Computed values

hybrid DFT (HSE06) gives the (1 0 1) facet of Li2O in P4_2/mnm, no. 136 (10.0 Å thick) a mean distance to the nearest neighbour of 1.849 Å, a distance between the film's outermost nuclei of 8.664 Å and a shortest distance between two atoms of 1.777 Å.
r2SCAN+D3(BJ) predicts that a 2D form of InSb3STe5 in Cm, no. 8 (1-layer-thick film) has a mean distance to the nearest neighbour of 2.877 Å, a height between the outermost atoms of 7.197 Å, a lattice constant a of 4.184 Å and a lattice constant b of 7.298 Å.